DFT results

DFT-HSE06 gives Zn4Sn3MoP16O48 (P1, triclinic) a calculated band gap of 3.40 eV.